{"compound": "P vacancy-F complex in the near-interface region of coherent In0.5Ga0.5As on (001) InP", "system": "d_int = 2.3 Å (in InP, from interface #1)", "method": "HISS", "remark": "one site in one model; not checked against measurements", "binding energy of F relative to a free F atom (positive if bound), charge state +2 before and after binding [eV]": 5.52, "binding energy of F relative to a free F atom (positive if bound), charge state +1 before and after binding [eV]": 4.54, "F BE w.r.t. isolated atom (Fermi level at In0.5Ga0.5As VB maximum, positive = bound) [eV]": 5.27, "binding energy with respect to free atomic fluorine for a mid-gap Fermi level in In0.5Ga0.5As (positive means favourable) [eV]": 4.86}
{"compound": "Sn on Ga's site with added F near the interface of amorphous HfO2 on amorphous InGaZnO4", "system": "1.1 Å into the amorphous InGaZnO4 from interface 1", "method": "HISS", "remark": "one site in one model; a lower state of another sort isn't counted; includes a wider rearrangement of the stack; not checked against measurements", "binding energy of F relative to a free F atom (positive if bound), charge state +1 before and after binding [eV]": 2.58, "energy released on binding a free F atom, with the Fermi level at the conduction-band minimum of amorphous InGaZnO4 [eV]": 4.27}
{"compound": "defect complex of an oxygen vacancy and an added fluorine atom near the a-HfO2/a-Al2O3 heterointerface", "system": "within non-crystalline Al2O3, 0.9 Å from interface no. 1", "method": "r2SCAN", "remark": "one site in one model; not checked against measurements", "binding energy of F relative to a free F atom (positive if bound), charge state +1 before and after binding [eV]": 7.63, "energy released on binding a free F atom, with the Fermi level at the conduction-band minimum of amorphous HfO2 [eV]": 5.84}
{"compound": "N dangling bond back-bonded to two Si with F added, near the interface of Si3N4 with the polar faces of Al0.25Ga0.75N", "system": "4.6 Å deep in a-Si3N4 on N-face Al0.25Ga0.75N (000-1), interface 2", "method": "HISS", "remark": "one site in one model; the site was built around H, so may be tight; a lower structure may be missing; the passivant doesn't stay bonded at the defect; the defect moves or rebonds away from this site; not checked against measurements", "binding energy of F relative to a free F atom (positive if bound), charge state -1 before and after binding [eV]": 2.11, "binding energy with respect to free atomic fluorine for a mid-gap Fermi level in Al0.25Ga0.75N (positive means favourable) [eV]": 2.11, "Eb vs. free F atom (EF = Ec of Al0.25Ga0.75N, > 0 if bound) [eV]": 3.26}
{"compound": "Sn on In's site with added F near the interface of amorphous HfO2 on amorphous In2O3", "system": "6.6 Å into the amorphous In2O3 from interface 1", "method": "HISS", "remark": "one site in one model; includes a wider rearrangement of the stack; not checked against measurements", "energy released on binding a free F atom, with the Fermi level at the conduction-band minimum of amorphous In2O3 [eV]": 3.27}